α-tantalum oxyphosphate by r²SCAN shifted to the HSE06 gap → refractive index at 589 nm (E ⊥ c) 1.87, refractive index n in the crystallographic c direction at λ = 589 nm 1.99
WMoTeSe3 in P3m1 by r²SCAN+rVV10 shifted to the HSE06 gap → refractive index at 589 nm (E ⊥ c) 4.57, refractive index n in the crystallographic c direction at λ = 589 nm 3.55